Calculated properties

Crystal, Symmetry, System, Functional, Remark, Result
"AlMe2(OiPr) adsorbed on Ge(100)-(2×1), with one Cl on each dimer atom", -, "coverage 0.78 per nm², reacted: AlC5H13OCl (with Cl from the surface, on Ge)", ωB97M-V//r2SCAN+rVV10, "not checked against measurements; counts from the monomer, though the vapour can be largely dimers; other products may be lower", reactive adsorption energy from the gas (negative if exothermic) -1.25 eV
the gas-phase ligand exchange WOF4 + SiH3N(CH3)2 → WO(N(CH3)2)F3 + SiH3F, -, -, ωB97X-D3(BJ) (ωB97X-V for some structures), -, "activation entropy at 298 K and 1 bar (from separated reactants, singlet path) -199.1 J/(mol K); zero-point contribution to the activation enthalpy (from separated reactants, singlet path) 8.6 kJ/mol"
amorphous InGaZnO4 surface carrying 6.9 × 10¹⁴ OH/cm², -, "band of the Ga-O stretch of O bonded to Ga and Si (one mode per cell) at the reacting site before the step O-SiH2(NHtBu)* + H2O → O-SiH2(OH)* + tBuNH2 (earlier: SiH2(NHtBu)2 binds at O-H and loses NHtBu as tBuNH2), 1.2 nm² cell", rev-vdW-DF2, "one small patch, and a learned potential made the glass", mean length of the stretching bonds 1.805 Å
first intermediate in the aqueous cleavage of the Si-O bond of Si(CH3)(OH)2-OSiH3 (a cluster model of a low-k organosilicate) by HF, -, "4 further explicit waters, etchant at 1 mol/L, associative path; at this point: adduct", B3LYP-D4/C-PCM, -, Si-O distance (bond to the leaving group) 1.765 Å; Si-F distance (new bond) 1.828 Å; angle between the new bond and the bond to the leaving group 174 degrees
α-quartz GeO2, -, "Ge vacancy defect, net spin 0 μB at charge 0 and 1 μB at charge -1, in a metastable form at charge 0", DD-r2SCAN, "a lower electronic state was found; it has rearranged away from the named sites; one charge is never the lowest (negative U); one vibration describes it poorly; the carrier changes its orbital on the way; from an extrapolated curve; such barriers missed their lab check, and real ones can be far lower", Marcus capture barrier (electron capture at charge 0) 0.11 eV; Marcus capture barrier (hole capture at charge -1) 0.02 eV
amorphous In-Ga-Zn oxide (In:Ga:Zn = 1:3:2), -, "O atom (bonded to 3 Ga and 1 Zn; 2.65 Å from the defect) at an O vacancy holding two H (charge +2; as one H on metal and a hydroxyl; the missing O was bonded to 1 Ga and 3 Zn; nearest metals Zn at 1.8 Å, Zn at 1.9 Å, Ga at 2.2 Å, Zn at 2.9 Å and Ga at 3.3 Å)", LAK on r2SCAN geometries, such values missed their lab check; a learned potential made the glass, quadrupole coupling C_Q of ¹⁷O 2.39 MHz
clean (0001)-oriented α-Al2O3 slab, -, "reaction Al* + 3 HCl(g) + NMe3(g) → Al vacancy holding 3 H + AlCl3(NMe3)(g) at a top Al atom (originally bonded to 3 O), 1.37 nm² cell", RPBE//r2SCAN+rVV10, not checked against measurements, overall reaction energy per atom removed -2.53 eV
otherwise H-terminated GaN(0001), -, "reaction SiH3* + H* → SiH4(g) (recombinative desorption) at two neighbouring top atoms (Ga-SiH3 and Ga-H), H on three top atoms in four, 1.05 nm² cell", HSE06-D3(BJ)//r2SCAN+rVV10, r2SCAN+rVV10 missed its lab check on barriers; a higher saddle may lie on the way; the saddle covers only a later part of the step; the saddle covers only part of the step; the surface rearranged as it relaxed, reverse barrier (from the adsorbed products) 0.20 eV
the reaction IrCp(CO)2* → Ir(CO)2* + (Cp)* on Ir(111) precovered with 5.6 CO per nm², -, 1.61 nm² cell, harmonic transition-state theory on r2SCAN+rVV10//rev-vdW-DF2, "the same calculation in rev-vdW-DF2 missed its lab check on clean surfaces' barriers; an adsorbate's ring lies on the surface, and has nearly left its metal; may be too fast, as any rise to the separated fragments isn't counted", log10 of the forward rate constant in s⁻¹ (200 °C) 7.7; log10 of the forward rate constant in s⁻¹ (300 °C) 8.6; log10 of the forward rate constant in s⁻¹ (400 °C) 9.3
a Ga vacancy near the interface of HfO2 on GaN(0001), -, "4.2 Å into the GaN from interface 2, the N face, (000-1), of GaN against HfO2, at a site bonded to 4 N", HSE06, one site in one model; a metastable level; this method missed its lab check, transition level above valence band of GaN (0/-1) 1.32 eV; transition level below conduction band of GaN (0/-1) 1.89 eV; transition level above valence band of amorphous HfO2 (0/-1) 1.96 eV; transition level below conduction band of amorphous HfO2 (0/-1) 3.60 eV
trigonal Ta2C, P-3m1, "substitutional Pt impurity at the C site, rich limits set by the pure elements or spontaneous vacancies, ignoring other compounds", optB86b-vdW on r2SCAN geometries, not checked against measurements, "solution energy (Ta-rich, Pt from bulk Pt) 4.33 eV; solution energy (C-rich, Pt from bulk Pt) 6.32 eV"
"In-Ga-Zn oxide (amorphous, 2:3:1 metal atomic ratio)", -, "O atom (neighbours Ga at 1.84 Å (which has 5 O), Ga at 1.87 Å (4 O)), defect-free, quenched sample 5, 1 eV broadening, energy scale calibrated to ZnO's measured peak", r2SCAN with a full core hole, such values missed their lab check; a learned potential made the glass, onset of the O K-edge absorption (where the cross-section reaches 0.25 Mb) 531.96 eV; centroid of the O K-edge absorption (over 528 to 548 eV) 538.34 eV; peak energy of the O K-edge absorption (1st of 3 peaks) 534.3 eV; peak energy of the O K-edge absorption (2nd of 3 peaks) 542.2 eV; peak energy of the O K-edge absorption (3rd of 3 peaks) 544.4 eV
Cu substituting for Ni at the coincidence interface of NiAl(110) with bcc Ta(110), -, "one solute atom per 0.70 nm², matched at 2:3 surface cells, rotated by 0°, Ta strained by 0.1% and 0.1%", r2SCAN, "this method missed its lab check; an idealized interface, with no sites tried inside the Ta; the conductor would break within itself first", Rice-Wang change in the work of separation per solute atom (negative if embrittling) (solute on the NiAl fracture surface) -0.29 eV; change in the work of separation per area (solute on the NiAl fracture surface) -0.07 J/m²
gaseous Ir(CO)3, -, name: tricarbonyliridium, binary-encounter-Bethe (BEB) theory on G0W0 levels//ωB97X-D3(BJ), not checked against measurements, total electron-impact ionization cross section at 8 eV 0.0201 Å²; total electron-impact ionization cross section at 10 eV 0.499 Å²; total electron-impact ionization cross section at 12 eV 1.50 Å²; total electron-impact ionization cross section at 15 eV 2.91 Å²; total electron-impact ionization cross section at 20 eV 5.71 Å²; total electron-impact ionization cross section at 30 eV 10.4 Å²
reaction 5 Al(CH3CH(CH2)CH3)3(g) + TiI4(g) → TiAl(s) + 4 Al(CH3CH(CH2)CH3)2I(g) + 7 CH3C(CH2)CH3(g) + 7/2 H2(g), -, -, RPBE//rev-vdW-DF2, "this method missed its lab check, putting depositions too far uphill", electronic reaction energy 2.40 eV; reaction free energy with each gas at 1 bar (200 °C) -4.77 eV; reaction free energy with each gas at 1 bar (300 °C) -6.06 eV; reaction free energy with each gas at 1 bar (400 °C) -7.35 eV
"In-Ga-Zn oxide (amorphous, 10:1:1 metal atomic ratio)", -, "In atom (neighbours O at 2.15, 2.18, 2.20 and 2.33 Å; H at 1.74 Å; nearest metal Zn at 3.33 Å; 1.74 Å from the defect) at interstitial H (charge -1; as H on metal; nearest metals In at 1.7 Å, Zn at 2.2 Å, Ga at 3.0 Å, In at 3.1 Å and In at 3.5 Å)", r2SCAN, "not checked against measurements; a learned potential made the glass; usually not the lowest form at this charge; includes a lasting rearrangement of the glass; without the cell's charged background, about 0.2 eV higher per unit of positive charge; with the core hole its sign may differ", initial-state In 1s binding-energy shift (relative to its element's mean in the defect-free film) 0.47 eV; initial-state In 1s binding-energy shift (relative to the same atom without the defect) 0.04 eV
"silanol-terminated alpha-quartz SiO2(0001) (9.7 OH nm⁻², all geminal)", -, "ordered monolayer of the aminosilane C15H36N2Si (O-H* + R-SiMe2(NMe2) → O-SiMe2R* + HNMe2, R = 11-aminoundecyl), 3.25 molecules per nm², 2 per cell", rev-vdW-DF2, this kind of calculation missed its lab check; such changes were mostly too negative, "change in work function on coating (the step in the vacuum level, with no band bending) -0.93 eV"
GaSb (space group F-43m) doped with 5.5×10²⁰ cm⁻³ C occupying 3.12% of the Ga sublattice, -, "periodic array of neutral dopants, at the undoped r2SCAN+rVV10 lattice, no spin-orbit coupling", LAK on r2SCAN geometries, not checked against measurements, theoretical mean energy of the minority-spin impurity band in the gap (above the valence band edge) 0.55 eV; theoretical bottom of the minority-spin impurity band in the gap (above the valence band edge) 0.00 eV; theoretical top of the minority-spin impurity band in the gap (above the valence band edge) 0.72 eV; filling of the minority-spin impurity band in the gap 41 %; share on C of the minority-spin impurity band in the gap 12 %; share on C's neighbors of the minority-spin impurity band in the gap 37 %
"initially bare Ta(110), after adsorbing 1.1 O per nm²", -, 0.92 nm² cell, r2SCAN+rVV10, this method missed its lab check on level shifts, work function 4.80 eV; change in work function from the unmodified surface -0.15 eV
a regular Si atom (as a self-trapping site) near the interface of SiO2 on Si(001) (model 2), -, "4.9 Å into the amorphous SiO2 from interface 2, at a site bonded to 4 O", HISS, one site in one model; shallow levels aren't counted, stable charge across the gap of Si 0.00 e
amorphous Ga-Zn oxide (Ga:Zn = 2:1), -, "Ga atom (bonded to 4 O; 2.49 Å from the defect) at interstitial H (charge -1; as a hydroxyl; nearest metals Zn at 2.3 Å, Ga at 2.4 Å, Ga at 2.5 Å, Zn at 2.6 Å and Ga at 3.3 Å)", HSE06 on r2SCAN geometries, such values missed their lab check; a learned potential made the glass; it may ionize in a larger cell; metals trap two of the electrons, quadrupole coupling C_Q of ⁷¹Ga 12.7 MHz
Si3H8 adsorbed on Si-terminated tetragonal MoSi2(112) precovered with 2.4 (CH3)3CN per nm², -, 1.65 nm² cell, optB88-vdW//rev-vdW-DF2, the same calculation in rev-vdW-DF2 missed its lab check on clean surfaces, adsorption energy (negative if bound) -0.57 eV
cubic Y2O3, Ia-3, "Cu on Y's site, charge +2, spin 1, on the Y site with 6 O at a mean 2.28 Å, about C1 symmetry, nucleus: O with 1 Cu at 1.89 Å and 3 Y at 2.35 to 2.77 Å, 3.0 Å from the atom with the most spin", r2SCAN on HSE06 geometries, "a lower, rearranged state exists; in a test radical the isotropic part was over 25% off the all-electron value", isotropic ¹⁷O hyperfine coupling a -3.99 MHz; axial ¹⁷O hyperfine coupling b (A∥ = a + 2b) -4.92 MHz
unpassivated silicon (100) in the p(2×2) tilted-dimer structure, -, "C atom (bonded to 3 H and Pt; C-Pt 2.12 Å; one of 2 alike) of intact adsorbed Pt(MeCp)Me3, coverage 0.85 per nm²", PBEsol ΔSCF on r2SCAN+rVV10 geometries, "its lab check passed, but had no case like this; partly dissociated, with a bond stretched by over 18%; at best metastable, as a reacted form is lower", "core-level C 1s binding energy (from the vacuum level of the adsorbate-free surface, calibrated to one measured line) 288.11 eV"
molybdenite (MoS2), P6_3/mmc, "complex of a Mo vacancy defect and a substitutional Re impurity at the Mo site, 2H polytype, at the measured lattice, charge -1, atom: Re with 6 S at 2.36 to 2.39 Å, part of the defect", PBEsol ΔSCF on r2SCAN geometries, "such values missed their lab check, which had only other elements; the frozen core may make Re's shifts too large", core-level Re 4f binding-energy shift (relative to Re on Mo's site at charge +1) -1.36 eV
reaction 3 WOF4(g) + 3/2 CH3CH2I(g) → W(s) + 2 WF6(g) + 3 CO(g) + 3 H2(g) + 3/2 HI(g), -, -, CCSD(T) with measured sublimation enthalpies, -, reaction enthalpy at 298 K 5.53 eV
amorphous InGaO_x (In/Ga = 2/1), -, "Ga atom (bonded to 5 O; 3.92 Å from the defect) at an O vacancy holding one H (charge -1; as H on metal; the missing O was bonded to 1 In and 2 Ga; nearest metals In at 1.7 Å, Ga at 1.9 Å, Ga at 2.4 Å, In at 3.2 Å and Ga at 3.4 Å)", r2SCAN, "not checked against measurements; a learned potential made the glass; it may ionize in a larger cell; metals trap two of the electrons, and in HSE06 such forms are almost never as stable as charge +1; without the cell's charged background, about 0.2 eV higher per unit of positive charge; with the core hole its sign may differ", initial-state Ga 1s binding-energy shift (relative to its element's mean in the defect-free film) -0.06 eV; initial-state Ga 1s binding-energy shift (relative to the same atom without the defect) -0.21 eV
cubic CdTe, F-43m, "in tension along [211], other stresses relaxed", HSE06 on r2SCAN geometries, on a coarse k-mesh that may miss the band edges, band gap (at r2SCAN's highest stress) 0.83 eV
amorphous InZnO_x (In/Zn = 1/2), -, "Zn atom (bonded to 5 O; 2.62 Å from the defect) at interstitial H (charge +1; as a hydroxyl; nearest metals Zn at 2.5 Å, In at 2.6 Å, Zn at 2.6 Å, Zn at 2.6 Å and In at 3.0 Å)", r2SCAN, "not checked against measurements; a learned potential made the glass; includes a lasting rearrangement of the glass; without the cell's charged background, about 0.2 eV higher per unit of positive charge; with the core hole its sign may differ", initial-state Zn 1s binding-energy shift (relative to its element's mean in the defect-free film) -0.27 eV; initial-state Zn 1s binding-energy shift (relative to the same atom without the defect) 0.04 eV
In2O3 in the amorphous phase, -, "O atom (bonded to 3 In; 3.36 Å from the defect) at interstitial H (charge -1; as H on metal; nearest metals In at 1.9 Å, In at 2.0 Å, In at 2.8 Å, In at 3.3 Å and In at 3.6 Å)", HSE06 on r2SCAN geometries, such values missed their lab check; a learned potential made the glass; usually not the lowest form at this charge, quadrupole coupling C_Q of ¹⁷O 6.10 MHz
F atom adsorbed on Ru(0001) at an O precoverage of 13.8 nm⁻², -, 1.02 nm² cell, optB88-vdW//rev-vdW-DF2, the same calculation in rev-vdW-DF2 missed its lab check on clean surfaces, adsorption energy (negative if bound) -2.73 eV; change in adsorption energy from the clean surface (positive if weaker) 1.52 eV
polar orthorhombic Pca21 phase of HfO2 codoped with nitrogen on 1.56% and hydrogen on 1.56% of the anion sites, -, "stress-free, Hf32O62NH cell, uniform polarization reversal with the polar and spacer layers swapping roles", r2SCAN, the same calculation in r2SCAN+rVV10 missed its lab check; another path to the same state is lower; real films switch at far lower fields, intrinsic coercive field from the path's steepest slope (forward) 19.1 MV/cm; intrinsic coercive field from the path's steepest slope (backward) 14.1 MV/cm